## Ba2Pd7 (R-3m)
DFT-r2SCAN results
average Bader charge of Ba: 1.24 e
average Bader charge of Pd: -0.36 e

## Ti2AuN (P63/mmc)
DFT-r2SCAN results
ε_2 at 0.5 eV excluding the intraband (Drude) term: 64
ε_2 at 0.75 eV excluding the intraband (Drude) term: 62
ε_2 at 1 eV excluding the intraband (Drude) term: 53
ε_2 at 1.25 eV excluding the intraband (Drude) term: 37
ε_2 at 1.5 eV excluding the intraband (Drude) term: 28
ε_2 at 2 eV excluding the intraband (Drude) term: 18

## MoNiP (Pnma)
DFT-r2SCAN results
enthalpy of formation: -0.55 eV atom⁻¹

## LaPt3Al2 (Cmcm)
DFT-r2SCAN results
L*: 77
a*: 4
CIELAB b*: 2
CIE 1976 a,b chroma: 4

## AlTa3(PO4)6 (R3)
DFT-r2SCAN results
Bader volume averaged over Al sites: 3.2 Å³
Bader volume averaged over Ta sites: 8.8 Å³
Bader volume averaged over P sites: 2.7 Å³
Bader volume averaged over O sites: 16.2 Å³

## Sc4C3 (I-43d)
GW (G₀W₀@r²SCAN) results
calculated band-gap energy: 1.04 eV

## Mg3V2Al18 (Fd-3m)
DFT-r2SCAN results
V 3d PDOS per atom integrated over occupied states: 4.3
occupied V 3d band centre relative to E_F: -1.94 eV
Al 3p PDOS per atom integrated over occupied states: 2.3
occupied Al 3p band centre relative to E_F: -4.13 eV

## LaAlTe3 (C2/m)
r²SCAN+rVV10 results
effective hole mass parallel to b: 0.41 m₀
hole mass 15° off the bc-plane normal: 0.61 m₀
effective mass of holes at 15° to the c-axis: 1.1 m₀

## FeAl (P2_1/m)
DFT-r2SCAN results
average Bader charge of Fe: -1.25 e
average Bader charge of Al: 1.25 e

## NiP2S6 (C2)
r²SCAN+rVV10 results
bulk-to-shear modulus ratio: 1.72
longitudinal speed of sound: 4.31 km/s
speed of sound (transverse waves): 2.46 km/s
v_m: 2.74 km/s
Debye temperature T_D: 300 K
κ_ph,min: 0.70 W/m·K

## Sc2Pd9Zn (P4/mmm)
DFT-r2SCAN results
G: 53.0 GPa
Young's modulus (Y): 143 GPa
Poisson's ratio ν: 0.35
ρ: 10.1 g/cm^3
bulk modulus −V(∂P/∂V): 162 GPa
Ranganathan–Ostoja-Starzewski anisotropy index: 1.5

## Ra3CoNb2O9 (P-3m1)
r²SCAN+U results
enthalpy of formation: -2.96 eV atom⁻¹

## YAu2ZnGa (I-4m2)
DFT-r2SCAN results
remark: elastically unstable
ρ: 10.5 g/cm^3

## K3Ag3Bi2 (R-3m)
r²SCAN+rVV10 results
enthalpy of formation: -0.31 eV atom⁻¹

## Co4Ni2Ir3 (C2/m)
DFT-r2SCAN results
partial DOS of Co 3d states at E_F per eV and Co atom: 0.99
partial DOS of Ni 3d states at E_F per eV and Ni atom: 0.85
partial DOS of Ir 5d states at E_F per eV and Ir atom: 0.91

## LaIrPtSn2 (P4/nmm)
DFT-r2SCAN results
calculated band-gap energy: 0.00 eV